Simulation summary

According to r2SCAN+rVV10, C7H6Cu2I2N2 [P21/c] has a hole mass (along b) of 0.48 m_e.
At the r²SCAN level, CaZn2O10P2 [C2/c] shows a hole mass (at 3° from the normal to the ab plane) of 9.7 m_e, a hole mass (along b) of 11 m_e and a hole mass (at 3° from a) of 16 m_e.